{"compound": "MoP", "space_group": "P-6m2", "system": "self-supporting film (orientation (11-20), thickness 1.13 nm), 7 atomic layers, with 5.6 O atoms/nm² adsorbed in an ordered layer on the top face", "method": "PBEsol on rescaled r2SCAN geometries", "remark": "not checked against measurements", "E_ads per O atom (vs. ½ O2, negative = exothermic, ZPE excluded) [eV]": -3.39}